1. Zr5NbB5 (#12): MACE-MPA-0 (machine-learned potential) Debye temperature from elastic constants 496.8 K
2. (010) RhPd5 surface (#65), 5.8 Å film: optB88-vdW WF 5.11 eV
3. CeU3B3C5 (#25): hybrid DFT (HSE06) (remark: doubtful: it includes the strain energy of another functional's geometry) excess enthalpy over a mechanical mixture of Pmm2 U4B3C5 and Pmm2 Ce4B3C5 0.031 meV/atom
4. (001) LaIrIn2 surface (#63), 12.2 Å film: DFT (r2SCAN) WF 3.90 eV
5. Ta2NbRu2Cu (P4mm), (110) surface, 4.3 Å film: DFT (r2SCAN) average distance from each atom to its closest neighbor 2.537 angstrom, separation of the film's two opposite outermost atomic planes 2.325 angstrom, shortest interatomic distance d_min 2.517 angstrom
6. LiNbO3-type ZnTiO3 (#161), Mn dopant on a Ti site (MnTi), 1 in 8: DFT (r2SCAN) energy of substitution 4.17 eV
7. ordered Nb2Te0.5S2.5 (#8): DFT-PBEsol density 6.004 g/cm^3, average distance from each atom to its closest neighbor 2.489 angstrom, cell parameter a 13.46 angstrom, b 3.427 angstrom, c lattice constant 9.690 angstrom, β angle of the conventional unit cell 125.3 °
8. ordered W0.625Mo0.375 (#25), neutral vacant Mo site (VMo) (next to 6 Mo and 2 W), 32-atom cell: DFT-PBEsol D(E) averaged from about 0.4 eV below to about 0.4 eV above EF 0.557 states/eV per atom
9. Ag4Fe2Sn2Se7S (#6): DFT-PBEsol (remark: not the ground state) highest spin moment of any atom 3.125 μ_B, excess enthalpy over a mechanical mixture of Pmn21 Ag2FeSnSe4 and Pmn21 Ag2FeSnS4 -0.240 meV/atom
10. Ta2Pt2AlIn (#115): DFT (r2SCAN) effective mass of electrons 0.23 m_0
11. Ge3Se2Te (P21/m), (010) surface, 8.1 Å film: DFT (r2SCAN) (remark: doubtful: it includes the strain energy of another functional's geometry) γ_surf 0.14 J m⁻²
12. Sr2AlNbO6 (#225), Pd dopant on a Nb site (PdNb), 1 in 4: TM computed largest gap near EF 2.108 eV, computed occupied-unoccupied gap 0.000 eV